DFT results

Within hybrid DFT (HSE06), F on O's site in amorphous InGaZnO4 (at an O site originally bonded to Ga at 2.02 Å, In at 2.11 Å, In at 2.16 Å, In at 2.29 Å) (remark: a learned potential made the glass; not checked against measurements; one site in one model) is found to have a transition level ε(−/+) measured down from the CBM of -1.44 eV.